First-principles data

Formula	Space group	Functional	Remark	E_form [eV/atom]
YTiWIr2	I-4m2	DFT-LDA	doubtful: it includes the strain energy of another functional's geometry	-0.49
PdNi2Ga	P4/mmm, #123	HSE06 hybrid DFT	doubtful: it relaxed to a cell whose proportions differ from the given one's by over 8%	-0.46
LiCu3	Pmm2, #25	optB88-vdW	-	-0.05
InGa6As5Sb2	Imm2, #44	r2SCAN+rVV10+SOC	-	-0.33